Within vdW-DF-C09, CdHg3Se6Zn2 [P1] (remark: doubtful: it includes the strain energy of another functional's geometry) is found to have an energy of mixing from Cd2ZnSe3 and Hg2ZnSe3 in the Imm2 structure of 0.971 meV/atom.